Simulation summary

| Crystal | Case | Method | Remark | Result |
|---|---|---|---|---|
| amorphous SiO2 with 4.1 OH per nm² | reaction O-[C3H9Si]* + MoCl5 → O-MoCl4* + [C3H9Si]Cl at a full inhibitor layer of (dimethylamino)trimethylsilane (bound by SiMe3(NMe2) + H* → SiC3H9* + C2H7N; 2.8 per nm²), 1.45 nm² cell, gas at 10 Pa | transition-state theory on optB88-vdW//r²SCAN+rVV10 | not checked against measurements; one patch of a glass that a learned potential made; the slab has a lower form; with estimated vibrations | Arrhenius activation energy of the surface reaction starting from the adsorbed state at 400 °C 1.58 eV; log10 of the rate constant from the adsorbed state in s⁻¹ at 400 °C 0.3; decadic logarithm of the reverse reaction rate constant, k in s⁻¹, at 400 °C 3.9; log10 γ (γ = reaction probability per collision) at 400 °C -11.7 |
| the gas-phase dissociative ionization e⁻ + ZnCpMe → ZnCp + CH3⁺ + 2 e⁻ | - | ωB97M-V//ωB97X-D3(BJ) | not checked against measurements | 0 K thermochemical threshold energy 12.83 eV |